First-principles data

[B3LYP] antifluorite Mg2Si, -1.5% biaxial strain in the (110) plane: calculated band gap = 1.08 eV; vs experimental value: unstrained Mg2Si (antifluorite, Fm-3m): band gap 0.77 eV (0 K)
[GGA-PBEsol] orthorhombic Hg4MgSeTe4 [Imm2, No. 44]: energy of formation = -0.31 eV/atom
[DFT-LDA] trigonal CdSbP [P3m1, No. 156]: density of states within about 0.2 eV of the Fermi level = 0.380 states/eV per atom
[r²SCAN] La2Pd2Si [Immm]: phonon-limited resistivity at 300 K = 49.7 μΩ cm
[r²SCAN] tetragonal InSr2 [I4/mmm, No. 139]: resistivity times mean free path, ρλ (in the basal plane) = 20.55 10⁻¹⁶ Ω m², resistivity times mean free path, ρλ (along c) = 16.60 10⁻¹⁶ Ω m²
[PET-OMat-S (machine-learned potential)] tetragonal Mg4K2Cs2SbAs3 [I4mm, No. 107]: volume = 31.7 Å³/atom
[r²SCAN] C11b PdZr2 (remark: without LO-TO splitting): top optical phonon = 231 cm-1
[r²SCAN] orthorhombic PdFe [Fddd, No. 70]: volume = 13.8 Å³/atom
[GGA-PBEsol] tetragonal BiY2O2 [I4/mmm, No. 139], -2.4% biaxial strain in the (100) plane: volume = 19.1 Å³/atom
[MACE-MPA-0 (machine-learned potential)] rhombohedral Au2Pt3 [R-3m, No. 166]: bulk modulus = 205 GPa
[PBEsol+SOC] RuCo2Ag [P3m1], at 3 GPa: net moment = 0.74 μB/atom
[r²SCAN+rVV10] hexagonal Zn2Pt3Sr [P6/mmm, No. 191]: density of states within about 0.2 eV of the Fermi level = 0.334 states/eV per atom
[WC] CsRbAu2Cl2F4 [Cm]: energy of formation = -1.61 eV/atom
[r²SCAN+D3(BJ)-ATM] cubic TiZrBa2O6 [Fm-3m, No. 225]: static permittivity = 105.1
[GGA-PBEsol] hexagonal AuNiSr2P2 [P-6m2, No. 187]: density = 6.478 g/cm³, mean distance to the nearest neighbour = 2.617 Å, lattice constant a = 4.091 Å, lattice constant c = 8.716 Å, mean distance from the Ni site to its 3 nearest neighbours = 2.362 Å
[MS-B86bl] tetragonal Au5Cr [P4/mmm, No. 123] (remark: not the ground state): density of states within about 0.2 eV of the Fermi level = 0.515 states/eV per atom, spin polarisation near the Fermi level = 27.86 %, largest spin moment on one atom = 3.641 μB